First-principles data

Q: What does SevenNet-0 (machine-learned potential) give for a neutral Ga-on-In antisite (site 2 of 2) in InGaAlSb3 [P1] (24-atom cell, from the pure elements)?
A: The E_f is -0.08 eV.

Q: What does LDA give for the (11-20) surface of Cs2O [R-3m] (8.5 Å film)?
A: The surface energy is 0.39 J m-2.

Task: estimate the PET-OMat-S+D3(BJ) (machine-learned potential) result for In3Al2GaS3Se3 [Cm, #8].
Answer: enthalpy of formation -0.61 eV per atom

Task: estimate the r²SCAN result for HfZrBr7Cl [P1] (remark: doubtful: it includes the strain energy of another functional's geometry).
Answer: enthalpy of formation -1.81 eV per atom